## SiCl₃OH* → SiCl₃* + OH* on O-precovered, Si-terminated Mo₃Si(110) (11.8 O/nm²), 1.35 nm² cell
harmonic transition-state theory on optB88-vdW//rev-vdW-DF2 results
remark: the same calculation in rev-vdW-DF2 missed its lab check on clean surfaces' barriers; the surface itself rearranges; it may split as it lands; the layer has a lower arrangement that the search missed; only an estimate, as no saddle converged
log10 k_fwd (s⁻¹) at 200 °C: -7.5
log10 k_fwd (s⁻¹) at 300 °C: -3.9
log10 k_fwd (s⁻¹) at 400 °C: -1.3